Simulation summary

Ga4Al2P3Sb3 (P-4m2), P-4m2 order with 22% unlike pairs by MACE-MPA-0+D3(BJ) (machine-learned potential) -> energy relative to the P-4m2 order with 44% unlike pairs 0.606 meV/atom